## metathesis reaction MoBr4 + AlH3 → MoHBr3 + AlH2Br in the gas phase
ωB97X-D3(BJ) results
Mo-H distance (new bond in the first product): 1.65 Å
Mo-H Mayer bond order (new bond in the first product): 0.97
Hirshfeld charge on the Mo in the first product: 0.47 e
Al-Br distance (new bond in the second product): 2.25 Å
Al-Br Mayer bond order (new bond in the second product): 1.18
Hirshfeld charge on the Al in the second product: 0.49 e